Ca3CoGa3 (space group C2/m) was studied in r2SCAN, where its nearest-neighbour Co–Ga distance equals 2.43 Å, its closest Ga–Ga contact distance equals 2.59 Å, its nearest-neighbour Ca–Ga distance equals 3.03 Å and its nearest-neighbour Ca–Co distance equals 3.10 Å.
Within r²SCAN+rVV10, triclinic C24H20Cl2CuN4O4 (space group P-1, No. 2) is found to have an effective valence band density of states (300 K) of 6.7e+20 cm^-3, an energy offset ΔE to the next same-spin valence band of 0.44 eV and an absolute VBM↑–VBM↓ separation of 0.17 eV.
Within r²SCAN+rVV10, monoclinic ordered TlI0.4Cl0.6 (space group C2/m, No. 12) is found to have a centre of gravity of the occupied Cl 3p states with respect to the top of the valence band of -2.45 eV.
Within r2SCAN, tetragonal Al1 Ge3 Pd4 Y2 (space group P-4m2, No. 115) is found to have an imaginary part of the interband dielectric function at 0.5 eV of 71, an imaginary part of the interband dielectric function at 0.75 eV of 38, an imaginary part of the interband dielectric function at 1 eV of 24, an imaginary part of the interband dielectric function at 1.25 eV of 18, an imaginary part of the interband dielectric function at 1.5 eV of 14 and an imaginary part of the interband dielectric function at 2 eV of 12.